HfNiGe (P4/nmm), on the lattice of PdNiGe
functional: DFT (PBE)
nearest-neighbor distance averaged over all atoms: 2.464 Å
average distance from the Hf site to its 13 nearest neighbors: 2.893 Å

orthorhombic strontium tin oxide (Pnma), +2% uniaxial strain along [010], other dimensions held
functional: DFT (PBE)
nearest-neighbor distance averaged over all atoms: 2.191 Å
shortest center-to-vertex distance in the Sr coordination polyhedron: 2.538 Å
distance from Sr to its farthest first-shell neighbor: 2.905 Å

FeIr (R-3m), +3% biaxial strain in the (0001) plane, other dimensions held
functional: DFT (PBEsol)
nearest-neighbor distance averaged over all atoms: 2.629 Å
shortest center-to-vertex distance in the Fe coordination polyhedron: 2.629 Å
distance from Fe to its farthest first-shell neighbor: 2.731 Å

elemental ruthenium, +2.25% shear strain between [0001] and [1-100]
functional: DFT (PBEsol)
nearest-neighbor distance averaged over all atoms: 2.605 Å
shortest center-to-vertex distance in the Ru coordination polyhedron: 2.605 Å
distance from Ru to its farthest first-shell neighbor: 2.691 Å

CrMoN2 (P3m1), on the lattice of WMoN2
functional: DFT (PBEsol)
nearest-neighbor distance averaged over all atoms: 1.966 Å
average distance from the Cr site to its 4 nearest neighbors: 1.908 Å

IrCu (P4/mmm), on the lattice of NiCu
functional: DFT (PBEsol)
nearest-neighbor distance averaged over all atoms: 2.466 Å
average distance from the Ir site to its 12 nearest neighbors: 2.481 Å

ordered KCl0.6Br0.4 (R-3m), +1.2% shear strain between [0001] and [11-20]
functional: DFT (PBEsol)
nearest-neighbor distance averaged over all atoms: 3.149 Å
shortest center-to-vertex distance in the Br coordination polyhedron: 3.232 Å
distance from Br to its farthest first-shell neighbor: 3.263 Å

β-lithium metatitanate, +2% biaxial strain in the (100) plane, other dimensions held
functional: DFT (PBE)
nearest-neighbor distance averaged over all atoms: 2.017 Å
shortest center-to-vertex distance in the O coordination polyhedron: 1.969 Å
distance from O to its farthest first-shell neighbor: 2.299 Å

CoRh2CuAl8 (Cmmm), -3% biaxial strain in the (100) plane, other dimensions held
functional: DFT (PBE)
nearest-neighbor distance averaged over all atoms: 2.448 Å
shortest center-to-vertex distance in the Al coordination polyhedron: 2.417 Å
distance from Al to its farthest first-shell neighbor: 2.935 Å

ordered BiTe0.25Se0.75 (R-3m), +2% biaxial strain in the (0001) plane, other dimensions held
functional: DFT (PBEsol)
nearest-neighbor distance averaged over all atoms: 3.095 Å
shortest center-to-vertex distance in the Te coordination polyhedron: 3.234 Å
distance from Te to its farthest first-shell neighbor: 3.234 Å

BAlSb2 (R3m), +1% biaxial strain in the (0001) plane, other dimensions held
functional: DFT (PBE)
nearest-neighbor distance averaged over all atoms: 2.417 Å
shortest center-to-vertex distance in the Al coordination polyhedron: 2.599 Å
distance from Al to its farthest first-shell neighbor: 2.705 Å

NaLiNb2O6 (R3), +3.6% biaxial strain in the (0001) plane, other dimensions held
functional: DFT (PBEsol)
nearest-neighbor distance averaged over all atoms: 1.970 Å
shortest center-to-vertex distance in the Nb coordination polyhedron: 1.882 Å
distance from Nb to its farthest first-shell neighbor: 2.155 Å